Within DFT-PBEsol, the band of the Ru-C stretch of CH bonded to two C and Ru (mixed with the Ru-N stretch of NH bonded to C and Ru; the lower in wavenumber of 2 such; one mode per cell) at the reacting site after the step aniline → NHPh* + H* (aniline dissociates at a bond to H) on bare ruthenium (0001) substrate (1.0 nm² cell) (remark: the product may have lower forms) is found to have an average length of the stretching bonds of 2.130 angstrom. The band of the Si-H stretch of SiH bonded to two Cl and Ge (one mode per cell) at the reacting site after the step SiH2Cl2(g) → SiHCl2* + H* (at the two atoms of one dimer (bare Ge and bare Ge)) on bare Si(001) slab with the (2×1) reconstruction (2.4 nm² cell) was studied in r²SCAN+rVV10 (remark: the product may have lower forms), where its average length of the stretching bonds equals 1.481 angstrom and its Cartesian spring constant between the bonded atoms along the internuclear axis equals 17.0 eV/Å². Within r²SCAN+rVV10, the band of the O-H stretch of hydrogen-bonded OH bonded to two Hf (the higher in wavenumber of 2 such; one mode per cell) at the reacting site after the step O-H* + WF6 → O-WF5* + HF on hydroxyl-terminated monoclinic HfO2(-111) with 2.3 terminal and 2.3 bridged OH per nm² (1.3 nm² cell) (remark: the product may have lower forms) is found to have an average length of the stretching bonds of 0.973 angstrom, a Cartesian spring constant between the bonded atoms along the internuclear axis of 43.8 eV/Å² and a HB length (H...O) of 1.91 angstrom. Within rev-vdW-DF2, the band of the Si-O stretch of OH bonded to Si (mixed with the motion of the slab's own bonds; the higher in wavenumber of 2 such; one mode per cell) at the reacting site before the step O-Hf(C5H5)(NMe2)2* → O-HfH(C5H5)(NMe2)* + MeN=CH2 (earlier: HfCp(NMe2)3 binds at O-H and loses NMe2 as HNMe2) on alpha-cristobalite SiO2 (101) surface carrying 4.9 × 10¹⁴ single silanols/cm² (1.6 nm² cell) is found to have an average length of the stretching bonds of 1.623 angstrom. Within rev-vdW-DF2, the band of the N-H stretch of hydrogen-bonded NH2 bonded to Ga (3 modes per cell) on GaN(0001) covered by 3/4 ML NH2 + 1/4 ML NH3 at Ga atop sites (1.0 nm² cell) (remark: the slab has an unscreened polarization field) is found to have an average length of the stretching bonds of 1.035 angstrom. Within r²SCAN+rVV10, the band of the N-H stretch of hydrogen-bonded NH bonded to three Al (one mode per cell) at the reacting site after the step N-H* + MoO2Cl2 → N-MoO2Cl* + HCl on AlN(10-10) slab with a single H adsorbed on every top-layer N and a single NH2 on every top-layer Al (0.9 nm² cell) (remark: the product may have lower forms) is found to have an average length of the stretching bonds of 1.034 angstrom, a Cartesian spring constant between the bonded atoms along the internuclear axis of 34.0 eV/Å² and a HB length (H...O) of 1.82 angstrom. Within DFT-PBEsol, the band of the Ge-O stretch of OH bonded to Ge (one mode per cell) at the reacting site before the step O-H* + MoO2Cl2 → O-MoO2Cl* + HCl on 2×1-reconstructed (100) face of germanium with each row consisting of identically oriented OH–Ge–Ge–H dimers (1.3 nm² cell) is found to have an average length of the stretching bonds of 1.805 angstrom. Within rev-vdW-DF2, the band of the Si-H stretch of SiH bonded to Ge and two Si (one mode per cell) at the reacting site after the step Si2H6(g) → Si2H5* + H* (at the two atoms of one dimer (bare Si and bare Si)) on clean Si0.75Ge0.25(001)-2×1 (2.4 nm² cell) (remark: the product may have lower forms) is found to have an average length of the stretching bonds of 1.507 angstrom. The band of the O-H stretch of hydrogen-bonded OH bonded to two Al (one mode per cell) at the reacting site after the step O-MoF5* + H2O → O-MoF4(OH)* + HF (earlier: MoF6 binds at O-H and loses F as HF) on hydroxylated α-Al2O3(0001) surface with 15.3 bridging OH groups per nm² (1.4 nm² cell) was studied in r²SCAN+rVV10 (remark: the product may have lower forms), where its average length of the stretching bonds equals 0.962 angstrom, its Cartesian spring constant between the bonded atoms along the internuclear axis equals 48.4 eV/Å² and its HB length (H...O) equals 1.93 angstrom. Within DFT-PBEsol, the band of the Ge-H stretch of GeH bonded to two Ge and Si (one mode per cell) on H-passivated Si0.5Ge0.5(100)-2×1 surface with one H atom per dimer atom (1.2 nm² cell) (remark: one random arrangement of the alloy) is found to have an average length of the stretching bonds of 1.548 angstrom. Within r²SCAN+rVV10, the band of the antisymmetric Hf-Cl stretch of Cl bonded to Hf (2 modes per cell) at the reacting site after the step HfCl4 → HfCl3* + Cl* on bare copper (111) substrate (0.9 nm² cell) (remark: the product may have lower forms) is found to have an average length of the stretching bonds of 2.327 angstrom and a Cartesian spring constant between the bonded atoms along the internuclear axis of 13.5 eV/Å². Within rev-vdW-DF2, the band of the Sn-O stretch of OH bonded to Sn (mixed with the torsion of OH bonded to Sn; 6 modes per cell) on hydroxylated rutile SnO2(110), with 4.7 terminal OH and 4.7 bridging OH per nm² (1.3 nm² cell) is found to have an average length of the stretching bonds of 2.058 angstrom.